Simulation summary

1. monoclinic AlGa2As3 (space group Cm, no. 8), neutral gallium-on-aluminum antisite (Ga_Al), 30-atom cell, from the pure elements: MACE-MPA-0 (machine-learned potential) formation energy E_f 0.28 eV
2. triclinic CuCoAs4 (space group P-1, no. 2): PET-OMat-S (machine-learned potential) bulk modulus B 90 GPa
3. tetragonal ordered W0.5Mo0.5O3 (space group P4mm, no. 99), vanadium dopant on a tungsten site, 1 in 4: PBEsol unit-cell edge length a 5.267 Å, c 3.996 Å, mean dopant-site bond length (CN = 5) 1.819 Å, ΔV/V (per-atom volumes) -0.586 %
4. tetragonal ordered Sr0.5Ca0.5TiO3 (space group I-42m, no. 121): PBEsol V/N 11.4 Å3/atom
5. Sr4MgZnN4 (space group Cmmm), (100) surface, 8.1 Å film: LDA electron affinity (EA) 2.56 eV
6. orthorhombic BaGeO3(001) surface (space group P212121, no. 19), 6.4 Å film: r²SCAN mean nearest-neighbor separation 1.931 Å, film thickness measured between the outermost atomic centers 4.329 Å, closest atom–atom distance 1.711 Å
7. LaSc2S4I (space group P4/mmm), neutral S vacancy, 32-atom cell: r²SCAN largest atomic shift in the host crystal 0.350 Å
8. monoclinic PtSnS4 (space group P2/m, no. 10): PET-MAD-S 1.6+D3(BJ) (machine-learned potential) arithmetic mean of the Voigt and Reuss shear moduli 29.10 GPa, Hill Young's modulus EH 72.04 GPa, Poisson's ratio νH in the Hill approximation 0.238